* strontium lead fluoride (SrPb2F6) (space group Immm), (001) surface, t_film = 18.6 Å: r2SCAN VBM depth below vacuum 6.5 eV
* AlIn2NP2 (space group Imm2), (010) surface, t_film = 9.8 Å: HSE06 VBM depth below vacuum 4.9 eV
* NaRaIrH6 (space group F-43m), (110) surface, 8.4 Å film: HSE06 (remark: doubtful: the cells may differ in a second way, such as a distortion that only some of them made, so their differences needn't come from the stated change) VBM depth below vacuum 5.4 eV
* BrCs5H4 (space group C2/m), (100) surface, t_film = 13.2 Å: BEEF-vdW VBM depth below vacuum 3.3 eV
* As2SiSr (space group I-42d), (110) surface, t_film = 7.5 Å: PBEsol+D3(BJ) VBM depth below vacuum 4.1 eV
* platinum diselenide (space group R-3m), two-dimensional crystal, 2-layer-thick film: rVV10 VBM depth below vacuum 5.4 eV
* MgC2 (space group P42/mnm), (110) surface, 8.3 Å film: r2SCAN VBM depth below vacuum 6.5 eV
* potassium copper vanadium sulfide (K2CuVS4) (space group Fddd), (100) surface, t_film = 6.7 Å: HSE06 (remark: doubtful) VBM depth below vacuum 4.2 eV
* barium silver indium phosphide (BaAgInP2) (space group C2/m), (001) surface, t_film = 9.1 Å: MS-B86bl VBM depth below vacuum 2.8 eV
* cesium thallium arsenide (Cs2TlAs) (space group Amm2), (010) surface, t_film = 5.6 Å: r2SCAN VBM depth below vacuum 1.6 eV
* calcium hexafluorotitanate (space group Fm-3m), (001) surface, t_film = 8.2 Å: PBEsol VBM depth below vacuum 9.5 eV
* GeInS3, Te_S in a sheet, dopant: Te, 4.17%: HISS (remark: doubtful) VBM depth below vacuum 7.1 eV
* BLaS3 (space group P21/m), (100) surface, t_film = 5.0 Å: HSE06 VBM depth below vacuum 6.3 eV
* zinc oxide (space group Pbca), (100) surface, t_film = 8.2 Å: vdW-DF2 VBM depth below vacuum 5.9 eV; vs experimental value: ZnO (P63mc): ionisation energy 7.82 eV (photoemission threshold)
* CFSr (space group C2/m), (010) surface, t_film = 8.1 Å: vdW-DF3-opt1 VBM depth below vacuum 4.8 eV
* strontium calcium silver arsenide (SrCaAg2As2) (space group P-3m1), (11-20) surface, t_film = 4.5 Å: HSE06 VBM depth below vacuum 3.8 eV